Simulation summary

Sc₂CuAl₃ [R-3m]
functional: DFT (r2SCAN)
work of adhesion Wad on Al(111) (r2SCAN): 2.17 J/m^2
r2SCAN wetting ratio with Al(111): 1.149